Simulation summary

formula; symmetry; system; method; result
Ni4Pd3Fe; I4/mmm; -; DFT (LDA); magnetization M 0.8 Bohr magnetons per atom
Cu5MgS5Se; P3m1; -1.5% (0001) biaxial strain; DFT-PBEsol; "average DOS within approximately ±0.4 eV of the Fermi level 0.647 states/eV per atom; strain energy 2.832 meV atom⁻¹; average in-plane normal stress (+ tensile, − compressive) -1.665 GPa"